r²SCAN+rVV10 gives rhombohedral Ba$_{6}$N$_{2}$Te$_{3}$ [#167] an average Ba Bader charge of 1.33 e, an average N Bader charge of -1.83 e and an average Te Bader charge of -1.43 e.
r²SCAN+rVV10 gives monoclinic Bi$_{2}$CdS$_{4}$ [#12] a calculated smallest direct band-gap energy E$_{g}$,dir of 1.78 eV and a calculated E$_{g}$ (with SOC) of 1.17 eV.